First-principles data

PBEsol run on K4H3I in #221 finished: volumetric mass density = 1.869 g/cm^3, average distance from each atom to its closest neighbor = 3.168 Å, unit-cell edge length a = 6.336 Å, average distance from I to its 6 nearest neighbors = 3.168 Å, average distance from H to its 6 nearest neighbors = 3.168 Å
HSE06@PBE run on 2H-SnS2 in P-3m1 finished: calculated smallest valence-to-conduction band gap at the same k-point = 2.557 eV; vs measured: smallest direct gap = 2.88 eV (CdI2 type, single crystal, forbidden direct transitions, optical absorption)